According to r2SCAN, NbIr [Pmma] has a position of the reflectivity dip of 670 nm and a R at the reflectance dip of 54 %.

According to r2SCAN, Ni2HfSn [P63/mmc] has a position of the reflectivity dip of 500 nm and a R at the reflectance dip of 43 %.

According to r2SCAN, ScHf2ZrAs4 [P2/m] has a position of the reflectivity dip of 660 nm and a R at the reflectance dip of 35 %.

According to r2SCAN, FeCo4Zn [Cmmm] has a position of the reflectivity dip of 460 nm and a R at the reflectance dip of 53 %.

According to r2SCAN, LaNiRhSnSb [P4/nmm] has a position of the reflectivity dip of 430 nm and a R at the reflectance dip of 40 %.

According to r2SCAN, LaRh3Bi2 [P21/m] has a position of the reflectivity dip of 480 nm and a R at the reflectance dip of 40 %.

According to r2SCAN, ordered LaPd2Sn1.5Ge0.5 [P-4m2] has a position of the reflectivity dip of 440 nm and a R at the reflectance dip of 31 %.

At the r2SCAN level, Y5RuPd2 [Pbam] shows a position of the reflectivity dip of 520 nm and a R at the reflectance dip of 45 %.

According to r2SCAN, ordered La3Sn0.5Ge0.5 [P4/mmm] has a position of the reflectivity dip of 460 nm and a R at the reflectance dip of 53 %.

At the r2SCAN level, YMg9Cu2 [I41/amd] shows a position of the reflectivity dip of 520 nm and a R at the reflectance dip of 68 %.

According to r2SCAN, TaRh2Au [Pmmn] has a position of the reflectivity dip of 440 nm and a R at the reflectance dip of 53 %.

At the r2SCAN level, CmPt2 [Fd-3m] shows a position of the reflectivity dip of 510 nm and a R at the reflectance dip of 51 %.

At the r2SCAN level, Sc2GeSi [P21/m] shows a position of the reflectivity dip of 570 nm and a R at the reflectance dip of 41 %.

At the r2SCAN level, AgPd2S4 [Fd-3m] shows a position of the reflectivity dip of 490 nm and a R at the reflectance dip of 43 %.

According to r2SCAN, MgCoRuP2 [I-4m2] has a position of the reflectivity dip of 420 nm and a R at the reflectance dip of 35 %.

According to r2SCAN, Sr2AgGa3Sn4 [P-4m2] has a position of the reflectivity dip of 480 nm and a R at the reflectance dip of 57 %.